According to DFT (PBEsol), aluminum telluride [I4_1md] has an optical absorption threshold at 10 per micron of 2.677 eV, a spectral reflectance at 589 nm of 28.61 %, a n(589 nm) of 3.299, an optical extinction coefficient at a wavelength of 589 nm of 0.074, a n(193 nm) of 1.301 and an optical extinction coefficient at a wavelength of 193 nm of 2.241.
As measured, unstrained MoO3 (Pnma) has a refractive index of 2.3. At the EV93 level, molybdenum(VI) oxide-II [P2_1/m] (strained +3% in shear between [100] and [010]) shows an optical absorption threshold at 10 per micron of 3.116 eV, a spectral reflectance at 589 nm of 22.09 %, a n(589 nm) of 2.774, an optical extinction coefficient at a wavelength of 589 nm of 0.000, a n(193 nm) of 1.638 and an optical extinction coefficient at a wavelength of 193 nm of 0.956.
According to r2SCAN meta-GGA, chalcopyrite magnesium silicon arsenide [I-42d] (-4.5% biaxial (100) strain at constant perpendicular cell length) has an optical absorption threshold at 10 per micron of 2.842 eV, a spectral reflectance at 589 nm of 29.47 %, a n(589 nm) of 3.375, an optical extinction coefficient at a wavelength of 589 nm of 0.005, a n(193 nm) of 1.763 and an optical extinction coefficient at a wavelength of 193 nm of 2.499.
According to HSE06 hybrid DFT, indium niobate [P2/c] (+1.5% strain along [010], no Poisson relaxation) has an optical absorption threshold at 10 per micron of 5.163 eV, a spectral reflectance at 589 nm of 13.51 %, a n(589 nm) of 2.162, an optical extinction coefficient at a wavelength of 589 nm of 0.000, a n(193 nm) of 2.535 and an optical extinction coefficient at a wavelength of 193 nm of 1.463.
At the DFT (PBEsol) level, Mg2Cd5S5Se2 [Cm] shows an optical absorption threshold at 10 per micron of 2.800 eV, a spectral reflectance at 589 nm of 21.09 %, a n(589 nm) of 2.668, an optical extinction coefficient at a wavelength of 589 nm of 0.265, a n(193 nm) of 2.162 and an optical extinction coefficient at a wavelength of 193 nm of 1.597.
At the HSEsol level, As2Ca3CdN2Zn2 [Pm] shows an optical absorption threshold at 10 per micron of 2.135 eV, a spectral reflectance at 589 nm of 32.23 %, a n(589 nm) of 3.565, an optical extinction coefficient at a wavelength of 589 nm of 0.447, a n(193 nm) of 1.572 and an optical extinction coefficient at a wavelength of 193 nm of 1.863.
At the HSE12 level, RbCuSe [P63/mmc] shows an optical absorption threshold at 10 per micron of 2.738 eV, a spectral reflectance at 589 nm of 18.03 %, a n(589 nm) of 2.430, an optical extinction coefficient at a wavelength of 589 nm of 0.305, a n(193 nm) of 1.869 and an optical extinction coefficient at a wavelength of 193 nm of 0.879.
According to r2SCAN meta-GGA, Bi2O6Zn [Pnnm] (remark: doubtful: two programs disagree under PBEsol) has an optical absorption threshold at 10 per micron of 1.611 eV and a n(589 nm) of 2.629.
According to r2SCAN meta-GGA, Ni2GeO4 [Fd-3m] (at 5 GPa) has an optical absorption threshold at 10 per micron of 2.835 eV, a spectral reflectance at 589 nm of 15.47 %, a n(589 nm) of 2.297, an optical extinction coefficient at a wavelength of 589 nm of 0.000, a n(193 nm) of 1.931 and an optical extinction coefficient at a wavelength of 193 nm of 0.709.
Experimentally, unstrained SiC (phase not stated) has a refractive index of 2.68 (average index). At the r2SCAN meta-GGA level, silicon carbide [P3m1] (+2% strain along [1-100], no Poisson relaxation) shows an optical absorption threshold at 10 per micron of 5.070 eV, a spectral reflectance at 589 nm of 20.53 %, a n(589 nm) of 2.657, an optical extinction coefficient at a wavelength of 589 nm of 0.000, a n(193 nm) of 4.010 and an optical extinction coefficient at a wavelength of 193 nm of 1.268.
At the DFT (PBEsol) level, Cd3Pb2S6Sn [P3m1] (in the Pb2Cd3SnSe6 lattice) (remark: doubtful: this method may have relaxed the cell to another structure than the given one) shows an optical absorption threshold at 10 per micron of 1.359 eV, a spectral reflectance at 589 nm of 44.98 %, a n(589 nm) of 4.459, an optical extinction coefficient at a wavelength of 589 nm of 1.618, a n(193 nm) of 1.198 and an optical extinction coefficient at a wavelength of 193 nm of 1.376.
At the r²SCAN+rVV10 level, Ge3Mg2O6Zn [Pm] shows an optical absorption threshold at 10 per micron of 2.192 eV, a spectral reflectance at 589 nm of 23.04 %, a n(589 nm) of 2.816, an optical extinction coefficient at a wavelength of 589 nm of 0.272, a n(193 nm) of 2.208 and an optical extinction coefficient at a wavelength of 193 nm of 1.267.
Experiment gives unstrained CaZrO3 (orthorhombic perovskite, Pnma) a refractive index of 2.06 (at 589 nm, greatest principal value). At the DFT (PBEsol) level, orthorhombic calcium zirconate [Pnma] (+1.6% strain along [010], no Poisson relaxation) shows an optical absorption threshold at 10 per micron of 4.354 eV, a spectral reflectance at 589 nm of 15.06 %, a n(589 nm) of 2.268, an optical extinction coefficient at a wavelength of 589 nm of 0.000, a n(193 nm) of 2.017 and an optical extinction coefficient at a wavelength of 193 nm of 1.482.
According to HSE06 hybrid DFT, Hf2O6PbSr [Imm2] (+0.75% biaxial strain parallel to (100)) has an optical absorption threshold at 10 per micron of 5.107 eV, a spectral reflectance at 589 nm of 12.87 %, a n(589 nm) of 2.119, an optical extinction coefficient at a wavelength of 589 nm of 0.000, a n(193 nm) of 2.930 and an optical extinction coefficient at a wavelength of 193 nm of 0.912.
At the GAM level, MgPbP2 [I-42d] (+1.6% uniaxial strain along [001]) shows an optical absorption threshold at 10 per micron of 1.419 eV, a spectral reflectance at 589 nm of 34.89 %, a n(589 nm) of 3.166, an optical extinction coefficient at a wavelength of 589 nm of 1.447, a n(193 nm) of 1.557 and an optical extinction coefficient at a wavelength of 193 nm of 2.168.
According to rev-vdW-DF2, AuCuBi2O2S2 [P-4m2] (on the lattice of AgCuBi2O2S2) has an optical absorption threshold at 10 per micron of 1.311 eV, a spectral reflectance at 589 nm of 33.68 %, a n(589 nm) of 3.476, an optical extinction coefficient at a wavelength of 589 nm of 0.965, a n(193 nm) of 1.805 and an optical extinction coefficient at a wavelength of 193 nm of 2.341.